Computed values

Formula, Symmetry, System, Functional, Result
Cd2 Hg1 Te3, C2, "neutral Te vacancy (V_Te) (4-fold site), 24-atom cell", DFT-r2SCAN, mean outward NN displacement Δr around the defect 0.326 Å; displacement d_max of the most displaced host atom 0.973 Å
C5 Hf2 Nb2 W1, R3m, "P at the C position (P_C) (next to 6 Hf), 1 in 20", MS1, DOS within ~0.4 eV of E_F 0.268 states/eV per atom